Compound, Space group, System, Theory, Remark, Result
amorphous Ga-Zn-O with Ga:Zn = 2:1, -, "Zn atom (bonded to 5 O at 1.95 to 2.14 Å), defect-free, quenched sample 6", r²SCAN with semicore states, such values missed their lab check; a learned potential made the glass, quadrupole coupling C_Q of ⁶⁷Zn 22.2 MHz
amorphous In-Zn oxide (In:Zn = 2:1), -, "In atom (neighbours O at 2.12, 2.13, 2.13 and 2.16 Å; H at 1.78 Å; nearest metal Zn at 3.03 Å; 1.78 Å from the defect) at an O vacancy holding one H (charge -1; as H on metal; the missing O was bonded to 3 In; nearest metals In at 1.9 Å, In at 2.0 Å, In at 2.7 Å, Zn at 3.0 Å and Zn at 3.1 Å)", r²SCAN ΔSCF, "not checked against measurements; a learned potential made the glass; it may ionize in a larger cell; metals trap two of the electrons, and in HSE06 such forms are almost never as stable as charge +1; without the cell's charged background, about 0.2 eV higher per unit of positive charge", core-level In 3d binding-energy shift (relative to its element's mean in the defect-free film) 0.17 eV
AlTa2C, No. 194, tin replacing carbon, r2SCAN meta-GGA, -, magnetic moment of Sn 0 μB; relaxation volume 24.4 Å³; shortest Sn-Ta distance 2.49 Å; shortest Sn-C distance 3.09 Å
lone Al atom adsorbed on Au(111) with both in-plane lattice constants expanded by 1.5%, -, -, r²SCAN+rVV10, "this method missed its lab check on metal adatoms; one such structure, met by chance", "adsorption energy from the free atom, once it has entered or rearranged the surface -4.114 eV"
Si2N2O (disilicon dinitride oxide), No. 36, "aluminum–aluminum complex (Al(Si)–Al(Si)), charge -1, spin 1/2, about C1 symmetry, nucleus: Si with 1 O at 1.63 Å and 3 N at 1.71 to 1.73 Å, 4.33 Å from the atom with the most spin", HSE06 hybrid DFT, the isotropic part lacks core polarization, principal ²⁹Si hyperfine value (smallest in size) -3.57 MHz; principal ²⁹Si hyperfine value (middle in size) -3.65 MHz; principal ²⁹Si hyperfine value (largest in size) -5.50 MHz
Σ17 (223) twin boundary in B20 CoSi, -, -, PBEsol + Landauer transport, "the same calculation in r2SCAN missed its lab check on pure metals' clean boundaries; a lower structure may exist; sensitive to the cell, as the crystal has few channels; its magnetic state is unsure", specific resistance 17.7 fΩ m²; mean electron reflection probability 57.7 %; Landauer conductance per area 0.03249 ×10¹⁵ S/m²
ZnInGaO4, R3m, "interstitial B, ordered model, charge +3, no free-carrier scattering, 1e20 defects/cm³, averaged over directions", PBEsol (partly with r²SCAN force constants) + T-matrix and Boltzmann transport, "the same calculation in r2SCAN missed its lab check on dopants that give free carriers; the defect's scattering is probably a little low; the real, disordered material conducts heat much less well; probably a little high, from the phonon mesh", reduction of the lattice thermal conductivity at 300 K 44 %; added thermal resistivity at 300 K 34 m K/kW
NbAl3 (niobium trialuminide), No. 139, "vacancy-assisted cobalt migration, on Al's site, paired with a vacancy of Al", RPBE on r²SCAN geometries, not checked against measurements; activation energies built on it missed their lab check, migration barrier (within the (001) plane) 1.20 eV; upper bound on the migration barrier (in all three dimensions) 1.36 eV; top of the highest hop in which the guest moves (above the lowest guest-vacancy pair) 1.20 eV
Bi_6 adsorbed on pristine β-Mo2N(001), -, unreacted with the surface, DFT (PBEsol), "the same calculation in r2SCAN+rVV10 missed its lab check; a larger cell may hold a lower, longer shape", energy of the heaped or upright form less the flat-lying form 2.01 eV
inward diffusion of Cl at the Si-terminated tetragonal MoSi2(112) surface, -, "1.2 Cl atoms/nm², from its most stable site on the surface to that up to 2.15 Å deep", BEEF-vdW on rescaled rev-vdW-DF2 geometries, not checked against measurements; a lower route may have been missed; the saddle leads to a state with a displaced host atom, overall barrier (without zero-point energy) 8.76 eV
CoSi2, Fm-3m, "fluorite-type structure, under a constant hydrostatic tension of 2 GPa, in shear on (001) along [110], other stresses relaxed, stress and strain counted from the hydrostatic state", r2SCAN meta-GGA, past the first instability in r2SCAN, distance between the Co-Si neighbours that the load stretches most (at 14% shear strain) 2.376 Å
A-type lanthanum sesquioxide, -, "nitrogen–zirconium complex (N(O)–Zr(La)), charge +1, spin 1/2, on the O site with 6 La at a mean 2.73 Å, about C1 symmetry, nucleus: La with 6 O at 2.36 to 2.81 Å and 1 N at 2.64 Å, 2.64 Å from the atom with the most spin", HSE06 hybrid DFT, this charge is never the stable one; the isotropic part lacks core polarization, principal ¹³⁹La hyperfine value (smallest in size) 98.8 MHz; principal ¹³⁹La hyperfine value (middle in size) 99.3 MHz; principal ¹³⁹La hyperfine value (largest in size) 222 MHz
aqueous cleavage of the Si-O bond of Si(OSi(OH)3)2(OH)-OSi(OH)3 (a cluster model of SiO2) by H3PO4, -, "3 further explicit waters, etchant at 1 mol/L, associative path", r²SCAN-D4/SMD//B3LYP-D4, this method missed its lab check, "Gibbs energy of the reactant complex relative to the separated reactants (25 °C) -10.7 kJ/mol; Gibbs energy of the first transition state relative to the separated reactants (Si-O forms, 25 °C) 58.4 kJ/mol; Gibbs energy of the first intermediate relative to the separated reactants (adduct, 25 °C) 51.5 kJ/mol; Gibbs energy of the second transition state relative to the separated reactants (H transfer, 25 °C) 54.2 kJ/mol; Gibbs energy of the second intermediate relative to the separated reactants (adduct, 25 °C) 50.8 kJ/mol; Gibbs energy of the third transition state relative to the separated reactants (Si-O breaks, 25 °C) 53.5 kJ/mol"
"bare Si0.5Ge0.5(100) surface, buckled-dimer p(2×2) phase", -, "etch step (*Ge)(*GeCl)(*Si)SiCl → (*Ge)(*Si)SiCl2 + *Ge (Cl moving from its neighbour; once the site has reacted with 1 Cl2), 1.22 nm² cell", HSE06-D3(BJ)//r²SCAN+rVV10, r2SCAN+rVV10 missed its lab check on barriers; one random arrangement of the alloy, activation barrier 1.31 eV; reverse barrier 0.13 eV
monoclinic hafnium(IV) oxide, No. 14, "niobium–vacancy complex (Nb(Hf)–Va(O)), charge 0, spin 1/2, on the O site with 4 Hf at a mean 2.20 Å, about C1 symmetry, nucleus: Hf with 7 O at 2.04 to 2.24 Å, 3.4 Å from the atom with the most spin", HSE06 hybrid DFT, -, net spin on the atom (in its Voronoi cell) 0.005 electrons; net d spin on the atom (in its PAW sphere) 0.004 electrons
theta-TaN, P-6m2, "Cr on Ta's site next to a vacancy of Ta, in the lowest form on its migration path", DFT (PBEsol), not checked against measurements, lowest principal value of the elastic dipole (positive if it expands the crystal) -34.2 eV; middle principal value of the elastic dipole (positive if it expands the crystal) -14.9 eV; highest principal value of the elastic dipole (positive if it expands the crystal) -9.9 eV
bixbyite-phase In2O3 (111) surface after fluorination (3.4 × 10¹⁴ bridging F atoms/cm²), -, "Mo atom (in F5Mo; bonded to 5 F, and to O of the surface) of reacted MoF6 (split into F5MoO (with O from the slab, on In) and F (on In)), coverage 0.56 per nm²", PBEsol ΔSCF on r²SCAN+rVV10 geometries, "not checked against measurements; other products may be lower; less sure, as electrons probably drifted into a level that the hole pulls down; less sure for a transition metal in a compound", core-level Mo 3d5/2 binding-energy shift (relative to Mo bonded to 6 F in gaseous MoF6) -4.11 eV
amorphous InGaZnO_x (In/Ga/Zn molar ratio 1/2/1), -, "O atom (bonded to 2 Ga and 1 Zn; 3.26 Å from the defect) at an O vacancy (charge +2; the missing O was bonded to 1 In and 2 Ga; nearest metals Ga at 2.0 Å, In at 2.4 Å, Ga at 3.0 Å, Ga at 3.1 Å and Ga at 3.2 Å)", HSE06 on r²SCAN geometries, such values missed their lab check; a learned potential made the glass, quadrupole coupling C_Q of ¹⁷O -4.89 MHz
amorphous Ga-Zn-O with Ga:Zn = 1:1, -, "O atom (bonded to 2 Ga and 2 Zn; 2.59 Å from the defect) at an O vacancy (charge +2; the missing O was bonded to 2 Ga and 1 Zn; nearest metals Ga at 1.8 Å, Zn at 2.5 Å, Ga at 2.6 Å, Ga at 2.7 Å and Ga at 3.4 Å)", r2SCAN meta-GGA, "not checked against measurements; a learned potential made the glass; includes a lasting rearrangement of the glass; without the cell's charged background, about 0.2 eV higher per unit of positive charge; with the core hole its sign may differ", initial-state O 1s binding-energy shift (relative to its element's mean in the defect-free film) 0.79 eV; initial-state O 1s binding-energy shift (relative to the same atom without the defect) 0.38 eV
diamond (carbon), -, "magnesium–magnesium complex (Mg(C)–Mg(C)), in its lowest form at each charge", r2SCAN meta-GGA, -, "lowest principal value of the elastic dipole (positive if it expands the crystal) (charge -2, Fermi level at the valence band top) 23.0 eV; middle principal value of the elastic dipole (positive if it expands the crystal) (charge -2, Fermi level at the valence band top) 65.0 eV; highest principal value of the elastic dipole (positive if it expands the crystal) (charge -2, Fermi level at the valence band top) 65.0 eV"
clean GaN(10-10), -, "band of the Ga-N stretch of N bonded to three Ga and Hf (mixed with the symmetric Hf-N stretch of N bonded to three Ga and Hf; the higher in wavenumber of 2 such; one mode per cell) at the reacting site after the step HfCl4 → HfCl3* + Cl*, 1.0 nm² cell", r²SCAN+rVV10, the product may have lower forms, mean length of the stretching bonds 1.979 Å; Cartesian force constant between the bond's two atoms (along the bond) 6.7 eV/Å²; share of the named motion in the band 80 %
"AlN with dual cation substitution by Zn (16.7%) and Ti (16.7%) in the layered-hexagonal (h-BN-type) phase, layers held planar", -, "clamped to the wurtzite phase's (0001) plane at +2% biaxial strain, one quasi-random Al32Zn8Ti8N48 cell", r²SCAN+rVV10, -, effective coordination number of N 3.9; mean bond length of N 1.901 Å
"fluorinated bixbyite Y2O3(111), F areal density 3.1 × 10¹⁴ cm⁻²", -, "reaction YI* + F* + HI(g) → YI2* + HF(g) at a top Y atom (originally bonded to 3 O and 3 F), 1.94 nm² cell", r²SCAN+rVV10, not checked against measurements; a state may be metastable, reaction energy of the ligand's uptake 0.28 eV
Ta (elemental tantalum), No. 136, "carbon in an interstitial position, most stable site, C next to 7 Ta, C taken from CH4 with release of H2", RPBE on rescaled r²SCAN geometries, the same calculation in r2SCAN missed its lab check on heats of solution, solution energy (without zero-point energy) 0.72 eV; solution energy (with zero-point energy from r2SCAN) 0.17 eV
outward hopping of atomic N at the Ru(10-11) facet, -, "the most weakly bound atom of an adsorbed layer of 4.5 N atoms/nm² (3 per cell), with the others left on the surface, from its most stable site up to 2.15 Å deep to that on the surface", RPBE on rescaled rev-vdW-DF2 geometries, not checked against measurements, overall barrier (without zero-point energy) 0.00 eV
α-AlF3(01-12) at its sixfold site, -, "reaction Al(DME)* + 3 F* → Al vacancy + AlF3(DME)(g) (DME = 1,2-dimethoxyethane) at a top Al atom (originally bonded to 6 F), 1.92 nm² cell", ωB97M-V//r²SCAN+rVV10, not checked against measurements, desorption energy of the etch product 6.59 eV
alpha-quartz germanium(IV) oxide, No. 152, "zirconium in an interstitial position, in the lowest form on its migration path", DFT (PBEsol), not checked against measurements, "relaxation volume (charge +2, Fermi level at the valence band top) 23.5 Å³; relaxation volume (charge +2, Fermi level at the conduction band bottom) 33.5 Å³"
amorphous InGaZnO_x (In/Ga/Zn molar ratio 4/1/1), -, "O atom (neighbours Ga at 1.88 Å (which has 4 O), In at 2.20 Å (5 O), In at 2.22 Å (6 O), In at 2.32 Å (6 O)), defect-free, quenched sample 7", r²SCAN ΔSCF, not checked against measurements; a learned potential made the glass, core-level O 1s binding-energy shift (relative to its element's mean in the defect-free film) 0.42 eV
non-crystalline Al3O3N, -, "reaction Al-O + HBr → Al-Br + H-O of one molecule with one Al-O bond, at one 1.79 Å bond picked as typical, with the attacked Al bonded to 2 O and 2 N, and the leaving O to 3 Al at angles of 119° and 139° to the bond", r²SCAN+rVV10, this method missed its lab check on reaction energies; a learned potential made the glass; other bonds change too; the search is unsure in glasses with a metal; the molecule falls apart with no barrier; includes a lasting rearrangement of the glass, "free energy of reaction (each gas at 1 bar, 25 °C) 4.45 eV; free energy of reaction (each gas at 1 bar, 400 °C) 5.09 eV; free energy of reaction (each gas at 1 bar, 900 °C) 5.92 eV"
"the aqueous cleavage of the Si-O bond of SiF-O at a corner of the prism Si6O9, on the edge between its two triangles, whose other corners bear H (a cluster model of SiO2) by water", -, "3 further explicit waters, in pure water, associative path", LC-ωPBE-D3(BJ)/SMD//B3LYP-D4, this method missed its lab check; the change with temperature is unreliable, "log10 of the Eyring rate per bond in s⁻¹ (80 °C, in pure water) 2.7; log10 of the Eyring rate per bond in s⁻¹ (160 °C, in pure water) 3.0"
the reaction (EtCp)* → cyclo[C(CHCH3)CHCHCHCH]* + H* on Rh(100), -, -, RPBE//rev-vdW-DF2, not checked against measurements, reaction energy (each species adsorbed separately) -0.15 eV
wurtzite AlN co-doped with Mg (8.33% of cation sites) and Sn (8.33% of cation sites), -, "stress-free, one quasi-random Al40Mg4Sn4N48 cell, uniform polarization reversal through the layered hexagonal structure", HSE06 on r²SCAN+rVV10 geometries, -, calculated band gap (at the transition state) 3.38 eV